First-principles data

## Th2Pt2In (P4/mbm)
GGA-PBE results
heat of formation: -1.1 eV atom⁻¹

## spinel zinc gallate
G0W0 with the Bethe-Salpeter equation (from r²SCAN) results
remark: estimated for the indirect exciton, with the direct one at 5.00 eV
calculated E<sub>g</sub>^opt (G0W0+BSE): 4.75 eV

## sodium gold hydride (NaAuH<sub>2</sub>) (R-3m, No. 166)
r²SCAN results
heat of formation: -0.2 eV atom⁻¹

## dysprosium iron silicide (DyFeSi) (P4/nmm, No. 129), (001) surface
r²SCAN results
vacuum work function: 2.5 eV